Calculated properties

crystal	functional	stretched Hf-N bond length in the TS geometry (bond breaking) [Å]	magnitude of the imaginary frequency at the transition state in the rigid-slab approximation [cm^-1]	Bader charge on the adsorbate in the transition state (net) [e]	ZPE correction to the forward barrier [eV]
the reaction Hf(N(CH3)2)3Cp(NH)* → Hf(N(CH3)2)2Cp(NH)* + N(CH3)2* on Hf/N-terminated HfN(100)	rev-vdW-DF2	3.78	145	-1.60	-0.05